{"formula": "(Sc, Ta) co-doped monoclinic ZrO2 (P21/c) with 6.25% Sc and 6.25% Ta on the cation sites", "case": "stress-free, Zr28Sc2Ta2O64 SQS supercell, one configuration", "xc": "r2SCAN+rVV10", "O effective coordination number": 3.4, "mean bond length at O sites [Å]": 2.134}
{"formula": "gas-phase dissociative electron attachment e⁻ + SiF3(SMe) → SiF2(SMe) + F⁻", "xc": "B2GP-PLYP-D3(BJ)//ωB97X-D3(BJ)", "remark": "not checked against measurements", "thermochemical reaction threshold ΔE(0 K) [eV]": 3.44}
{"formula": "H at an interstitial site in amorphous In-Ga-Zn oxide (In:Ga:Zn = 1:1:4 at. ratio)", "case": "N = 156 atoms, sample 6", "xc": "HISS + transition-state theory with r2SCAN prefactors", "remark": "a learned potential made the glass; the activation energy is too high, to judge by measurements", "activation energy Ea for diffusion of the defect with charge +1 between 100 and 400 °C [eV]": 1.35, "log D0 (base 10, D0 in cm²/s) from the Arrhenius relation D = D0 exp(-Ea/kT), q = +1, 100 to 400 °C": -0.9}
{"formula": "CuAl2-type Mo2B", "case": "DFT-r2SCAN optimised crystal structure", "xc": "r2SCAN + Boltzmann transport with a constant mean free path", "remark": "not checked against measurements; the lattice has imaginary phonons at 295 K in one or more functionals", "three-axis-averaged transverse orbital Δρ/ρ(0) at Bℓ = 100 T nm (ℓ the mean free path) [%]": 2.0, "three-axis-averaged transverse orbital Δρ/ρ(0) at Bℓ = 1000 T nm (ℓ the mean free path) [%]": 45, "longitudinal orbital MR ratio [ρ(B) − ρ(0)]/ρ(0) at Bℓ = 100 T nm, three-axis mean [%]": 0.93, "longitudinal orbital MR ratio [ρ(B) − ρ(0)]/ρ(0) at Bℓ = 1000 T nm, three-axis mean [%]": 16}
{"formula": "BeO (wurtzite), Mg content 16.7% of cation sites", "case": "unstressed single-domain crystal, disorder represented by a single Be40Mg8O48 quasirandom cell", "xc": "HSE06", "remark": "not checked against measurements", "piezoelectric coefficient d33 [pm/V]": 3.6, "piezoelectric coefficient d31 [pm/V]": -1.6, "piezoelectric coefficient d15 [pm/V]": -1.1, "thin-film piezoelectric coefficient d33,f along c, substrate-clamped [pm/V]": 2.60}
{"formula": "near-interfacial oxygen vacancy in the SiO2/Si(110) system", "case": "within a-SiO2, 0.2 Å beyond interface 1, first shell of 2 Si", "xc": "HISS", "remark": "one site in one model; one charge is only metastable; the same calculation in HSE06 missed its lab check", "+1/0 trap level above the silicon valence band edge [eV]": -1.44}
{"formula": "Si3H8 on the Si-terminated C49-TiSi2(021) surface (a < c < b)", "xc": "r2SCAN+rVV10//rev-vdW-DF2", "remark": "the same calculation in rev-vdW-DF2 missed its lab check on binding energies; an adsorbate has partly split", "harmonic Gibbs free energy of adsorption at 10 Pa and 200 °C [eV]": 0.26, "harmonic Gibbs free energy of adsorption at 10 Pa and 300 °C [eV]": 0.55, "harmonic Gibbs free energy of adsorption at 10 Pa and 400 °C [eV]": 0.83}
{"formula": "gas-phase conversion of HfI4 to Hf(CH3O)I3 via protonolysis by CH3OH with release of HI", "xc": "transition-state theory with Eckart tunneling on PW6B95-D3(BJ)//ωB97X-D3(BJ)", "remark": "the same calculation in ωB97M-V missed its lab check on rates", "log10 k at 100 °C (high-pressure limit, k in cm³ molecule⁻¹ s⁻¹)": -14.7, "log10 k at 200 °C (high-pressure limit, k in cm³ molecule⁻¹ s⁻¹)": -14.5, "log10 k at 300 °C (high-pressure limit, k in cm³ molecule⁻¹ s⁻¹)": -14.3, "log10 k at 400 °C (high-pressure limit, k in cm³ molecule⁻¹ s⁻¹)": -14.2}
{"formula": "amorphous sp²-bonded BN", "case": "one H2 molecule, at one cell's lowest site, centred 2.99 Å from the nearest atom of the undisturbed glass, closest contact H to N 2.99 Å, at rest", "xc": "r2SCAN+rVV10", "remark": "the glass is a bond-switching model; for the intact gas, which may also react with the glass", "highest harmonic frequency of the guest (host atoms fixed) [cm⁻¹]": 4320, "2nd highest guest harmonic frequency in the frozen-host approximation [cm⁻¹]": 290, "ω_harm of the guest (3rd highest mode, fixed host) [cm⁻¹]": 240, "4th highest harmonic frequency of the guest (host atoms fixed) [cm⁻¹]": 190, "5th highest harmonic frequency of the guest (host atoms fixed) [cm⁻¹]": 140}
{"formula": "Al(CH3)2I adsorbed on Cu(111)", "xc": "RPBE//rev-vdW-DF2", "remark": "the same calculation in rev-vdW-DF2 missed its lab check on binding energies", "harmonic Gibbs free energy of adsorption at 10 Pa and 200 °C [eV]": 0.82, "harmonic Gibbs free energy of adsorption at 10 Pa and 300 °C [eV]": 1.08, "harmonic Gibbs free energy of adsorption at 10 Pa and 400 °C [eV]": 1.34}
{"formula": "gaseous InF3(NHMe2)", "case": "name: (dimethylamine)trifluoroindium", "xc": "B2GP-PLYP-D3(BJ)//ωB97X-D3(BJ)", "remark": "not checked against measurements", "vertical ionization potential [eV]": 11.74, "AIE (cation is a loosely bound fragment complex) [eV]": 9.26, "electron affinity (adiabatic) [eV]": 1.17, "anion vertical electron detachment energy (VEDE) [eV]": 2.51}
{"formula": "Si dangling bond (backed by one Ge, one O and one Si) with added CH3 near the interface of HfO2/SiO2 on Si0.75Ge0.25(001) strained to Si", "case": "0.6 Å beneath interface 1 in Si0.75Ge0.25, upper (001) Si0.75Ge0.25–SiO2 interface", "xc": "HSE06", "remark": "one site in one model; the site was built around H, so may be tight; a lower structure may be missing; not checked against measurements", "CH3-radical binding energy (bound if >0), q = 0 before and after binding [eV]": 2.69, "binding energy (positive if bound) relative to a free CH3 radical (Fermi level at the VBM of Si0.75Ge0.25) [eV]": 2.42, "binding energy (positive if bound) relative to a free CH3 radical (Fermi level at mid-gap of Si0.75Ge0.25) [eV]": 2.69, "binding energy (positive if bound) relative to a free CH3 radical (Fermi level at the CBM of Si0.75Ge0.25) [eV]": 2.69}
{"formula": "alpha-quartz SiO2", "sg": "P3221", "case": "Be on Si's site, net spin 1 μB at charge +1 and 0 μB at charge 0", "xc": "HISS", "remark": "the same atoms are lower as another defect; the spin is unsure; the carrier changes its orbital on the way; from an extrapolated curve; such barriers missed their lab check, and real ones can be far lower", "hole capture barrier Eb (classical, CCD, initial charge state q = 0) [eV]": 0.02}
{"formula": "H loss from SiHCl2I⁺ to give SiCl2I⁺ in the gas phase", "xc": "ωB97M-V//ωB97X-D3(BJ)", "remark": "not checked against measurements", "0 K dissociation energy [eV]": 1.64}
{"formula": "V3B2", "sg": "P4/mbm", "case": "DFT-r2SCAN optimised crystal structure", "xc": "r2SCAN + Boltzmann transport with a constant mean free path", "remark": "this method missed its lab check", "normal Hall coefficient at 295 K (low field along a, negative for n-type conduction) [×10⁻¹⁰ m³/C]": 2.67, "295 K low-field ordinary Hall coefficient (B along c, electrons negative, holes positive) [×10⁻¹⁰ m³/C]": 2.76, "orientationally averaged weak-field ordinary Hall coefficient at 295 K [×10⁻¹⁰ m³/C]": 2.70}
{"formula": "CH2CHC adsorbed on Co/Si-terminated CoSi(100) precovered with 9.4 SiCl per nm²", "case": "1.17 nm² cell", "xc": "rev-vdW-DF2", "remark": "this method missed its lab check on clean surfaces; the layer rearranges into a higher form than its reference, and a lower one may exist", "formation energy (reference species: CH4(g), H2(g)) [eV]": 6.17, "change in adsorbate binding energy from the clean surface (positive = weakened, negative = strengthened) [eV]": 2.97}
{"formula": "hydroxyl-covered (0001) face of hexagonal La2O3 with an areal density of 10.0 OH nm⁻²", "case": "reaction O-Hf(NMe2)3* + H2O → O-Hf(NMe2)2(OH)* + HNMe2 (co-reactant's ligand exchange; following O-H* + Hf(NMe2)4 → O-Hf(NMe2)3* + HNMe2; the grafted Hf is bonded to one O and two OH of the surface), 1.20 nm² simulation cell", "xc": "r2SCAN+rVV10", "remark": "the saddle covers only a later part of the step", "zero-point contribution to the forward activation energy, from the start of the path [eV]": -0.02, "zero-point vibrational energy (ZPVE) correction to the TS energy, relative to the separated reactants [eV]": 0.16}
{"formula": "Si3N4", "case": "Si recoil, β-Si3N4 structure, bonded to 4 N, 182-atom cell at 0 K, kicked along [0.18 -0.36 0.18 -1], 49° from pointing at a bonded neighbour, on a line that passes 0.8 Å from the Si atom 4.1 Å ahead, one trajectory after a recoil of 67.5 eV", "xc": "HSE06 on r2SCAN geometries", "remark": "not checked against measurements", "stored defect energy after relaxation [eV]": 9.50}
{"formula": "(Zn, Ti)-codoped w-AlN with Zn on 8.33% and Ti on 8.33% of cation sites", "case": "unstressed single-domain crystal, disorder represented by a single Al40Zn4Ti4N48 quasirandom cell", "xc": "LDA", "remark": "not checked against measurements", "e33 [C/m2]": 1.92, "e31 [C/m2]": -0.66, "e15 [C/m2]": -0.31, "effective piezoelectric stress coefficient e31,f of a clamped film [C/m2]": -1.40}
{"formula": "TiO2", "sg": "P42/mnm", "case": "(100) face, rutile form, slab 18.4 Å thick, relaxed with (1×1) periodicity, cleavage between atomic layers separated by 0.50 Å, top and bottom terminated by O, for the titanium lying 0.98 Å deeper than the outermost atom", "xc": "r²SCAN", "outward displacement from the ideal bulk position [Å]": -0.03, "in-plane shift Δr∥ from the bulk lattice site [Å]": 0.11, "Bader effective charge Q [e]": 2.28, "minimum Ti-O distance [Å]": 1.834}
{"formula": "amorphous InGaZnO_x (In/Ga/Zn molar ratio 3/1/2)", "case": "Zn atom (neighbours O at 1.90, 1.91 and 2.04 Å; H at 1.68 Å; nearest metal Zn at 2.92 Å; 1.68 Å from the defect) at an O vacancy holding one H (charge -1; as H on metal; the missing O was bonded to 3 In and 1 Zn; nearest metals Zn at 1.7 Å, In at 2.1 Å, In at 2.4 Å, In at 2.5 Å and In at 3.5 Å)", "xc": "LAK on r2SCAN geometries", "remark": "such values missed their lab check; a learned potential made the glass; it may ionize in a larger cell; metals trap two of the electrons, and in HSE06 such forms are almost never as stable as charge +1", "⁶⁷Zn quadrupolar coupling constant C_Q [MHz]": -19.3, "asymmetry ηQ of the quadrupole coupling tensor": 0.77}
{"formula": "amorphous In-Ga-Zn oxide (In:Ga:Zn = 1:3:2)", "case": "In atom (neighbours O at 2.05, 2.06, 2.15, 2.20 and 2.33 Å; nearest metal Ga at 3.17 Å; 5.07 Å from the defect) at an O vacancy (charge +1; the missing O was bonded to 2 Ga and 1 Zn; nearest metals Ga at 1.8 Å, Ga at 1.9 Å, Zn at 2.7 Å, Ga at 3.5 Å and Zn at 3.6 Å)", "xc": "r²SCAN", "remark": "not checked against measurements; a learned potential made the glass; this method's Ga and In couplings were 30 to 70% too small in two measured radicals; the isotropic part lacks core polarization; this form is never the stable one in HSE06", "a_iso(¹¹⁵In) [MHz]": 72.8, "A_min(¹¹⁵In) (hyperfine principal value of smallest magnitude) [MHz]": 68.4, "principal value of A(¹¹⁵In) with the second-largest magnitude [MHz]": 68.9, "A_max(¹¹⁵In) (hyperfine principal value of largest magnitude) [MHz]": 81.1}
{"formula": "Mg impurity replacing Hf at the 180° DW on (010) in the polar o-phase (Pca2_1) of Hf0.5Zr0.5O2", "case": "Pbca-type DW (tetragonal-mode reversal, no polar-layer shift), alternating (001) cation planes, charge state -2, defect site (0, 0, 0) of the nonpolar parent, 53 Å² of DW per defect, DW migration with O crossing the cation plane", "xc": "PBEsol on r2SCAN+rVV10 geometries", "remark": "not checked against measurements", "ΔE‡ for motion of the undefected domain wall, same area of wall [eV]": 0.729}
{"formula": "transformation of H2O plus SiH(SiH3)(OSiH3)2 into SiH(OH)(OSiH3)2 plus SiH4 under aqueous conditions", "case": "1 M undissociated species in pure water, implicit solvent only", "xc": "LC-ωPBE-D3(BJ)/SMD//B3LYP-D4", "remark": "checked against only a few measurements", "ΔG at 25 °C [kJ mol⁻¹]": -117.4}